Calculated properties

| Formula | Method | Density [g/cm³] | Energy above competing phases [meV/atom] | Cohesive energy [eV/atom] | States at Fermi level [per eV per atom] |
|---|---|---|---|---|---|
| CaBe2Ge2-type BaPt₂As₂ | r2SCAN | 10.68 | 72 | 4.67 | 0.61 |